{"compound": "Si(110) slab with H atoms on the remaining surface sites", "system": "band of the Si-H stretch of SiH bonded to Ge and two Si (one mode per cell) at the reacting site after the step GeH3* → GeH* + H2(g) (at two bonded surface atoms (Ge-GeH3 and Ge-H)), 1.3 nm² cell", "method": "r2SCAN+rVV10", "remark": "not checked against measurements; this method's intensities are noisy on Si and Ge, and weak ones by twofold or more; the product may have lower forms", "integrated IR absorption intensity per cell, polarised along the surface normal [km/mol]": 4.8}